Al₃FeO₆ (space group R3) by HSE (remark: the magnetic order is undecided) → total magnetic moment per atom 0.00 μ_B/atom
BaBi₂O₄ (space group C2/c) by r2SCAN+U → mass density 6.69 g/cm³, energy relative to the most stable decomposition products 31 meV per atom
CoHf₃Si₃(001) surface (space group C2/m) by r²SCAN → work function Φ 3.95 eV
C₃ScSnTaZr₂(10-10) surface (space group P6₃mc) by r²SCAN → surface energy σ 1.83 J m⁻²
SmNb3O9 (space group Pna21) by HSE (remark: 4f levels left out) → calculated band gap 3.62 eV
As₂Cr₂CuS₄ (space group P3m1) by r²SCAN → total magnetic moment per atom 0.00 μ_B/atom
PdPtB (space group P212121), (110) surface by r²SCAN (remark: on (110), nearest to Pt) → dissociation barrier of adsorbed H₂ (r2SCAN) 0.01 eV, ETS for H₂ dissociation in r2SCAN -0.59 eV, r2SCAN final-state (FS) energy of H₂ split into neighbouring adsorbates -0.75 eV
Y11HfGe6Se6 (space group C2) by RPBE → H adsorption energy (RPBE) 0.17 eV
NaBC7 (space group Pm) by r²SCAN → mass density 1.94 g/cm³, energy relative to the most stable decomposition products 37 meV per atom, E_coh 6.80 eV per atom, density of states at the Fermi level 0.03 per eV per atom
LiCa2Mg2AlN4 (space group P21/c) by r²SCAN → volume 12.3 A^3/atom
Li2SnTeO6 (space group Pnn2), (110) surface by r2SCAN+rVV10 (remark: from the mean of two faces 0.4 eV apart) → semilocal IP 7.12 eV, electron affinity at the semilocal level 4.00 eV
Li₂MgO₈Ti₃ (space group P4₃32) by r²SCAN → shear modulus 75 GPa, tensile modulus 188 GPa
K₂PdTe₂ (space group Immm), interstitial H atom by r2SCAN+rVV10, against HSE06's band edges → donor energy level below the bottom of the conduction band 0.41 eV, acceptor level above the VBM 0.53 eV, deepest defect level measured from the nearest band edge 0.41 eV, ΔE_form(H_i, q = +1) at the VBM 1.27 eV
O₆Pb₂Sn (space group P4₂/mnm) by HSE → calculated band gap 0.79 eV
BaMgSb(111) surface (space group P4/nmm) by r²SCAN → work function Φ 2.92 eV
Y5Zr2N6F2 (space group R-3m) by r2SCAN+rVV10 → volume 13.6 A^3/atom
CHfTi(10-12) surface (space group P6₃/mmc) by GGA-PBEsol → surface energy σ 2.28 J m⁻²
dysprosia (space group P-3m1) by HSE (remark: 4f levels left out) → calculated band gap 5.75 eV [lab value: Dy2O3 (Ia-3): band gap = 5.0 eV]
BeHgS₂ (space group I-42d) by r²SCAN → shear modulus 35 GPa, tensile modulus 91 GPa
HfNa₈O₁₈Si₆ (space group R-3m) by r2SCAN, with faces that a learned potential relaxed and DFT didn't → formation energy of a 5 nm nanoparticle from MLIP-relaxed slabs (no DFT relaxation) -2.641 eV per atom
CuAu3 (space group I-43m) by r²SCAN → shear modulus 20 GPa, tensile modulus 59 GPa
Co₇GaLu₃Mg (space group R3m) by r²SCAN → total magnetic moment per atom 0.76 μ_B/atom
Zn2Ti3O8 (space group P63mc) by DD-RSH-CAM with spin-orbit coupling → calculated band gap 5.26 eV
LiPbCu15Zn7Sn8S32 (space group P1) by r2SCANh → calculated band gap 1.11 eV